Computed values

Task: estimate the r2SCAN+rVV10 result for a 5-layer stack of WS2 in AbA BcB CaC AcA CbC stacking (sites lettered from the bottom, anions in capitals) (remark: not checked against measurements).
Answer: E$_{v}$(Γ) vs. top-surface vacuum level -5.391 eV, layer 1 character of the valence-band maximum (bottom layer = 1) 2 %, layer 2 character of the valence-band maximum (bottom layer = 1) 17 %, layer 3 character of the valence-band maximum (bottom layer = 1) 36 %, layer 4 character of the valence-band maximum (bottom layer = 1) 34 % and layer 5 character of the valence-band maximum (bottom layer = 1) 10 %